First-principles data

| compound | symmetry | method | conduction-band effective mass [m₀] |
|---|---|---|---|
| ordered Sn₀.₂₅Ge₀.₇₅O₂ | #71 | r²SCAN | 0.25 |
| potassium iron bromide (K₆FeBr₈) | #139 | r²SCAN+U+rVV10 | 38.00 |
| cesium copper fluoride (CsCuF₆) | #166 | r²SCAN | 6.60 |
| Nb₂Co₂InBi intermetallic | #122 | r²SCAN | 1.50 |
| potassium neodymium erbium selenide (K₂NdErSe₄) | #10 | r²SCAN+rVV10 | 0.55 |
| C₂₄H₃₁BN₉Tl | #160 | r²SCAN+rVV10 | 8.10 |
| francium osmium chloride (FrOsCl₆) | #15 | r²SCAN+rVV10 | 5.20 |
| silver zinc fluoride (Ag₂ZnF₈) | #124 | r²SCAN | 2.00 |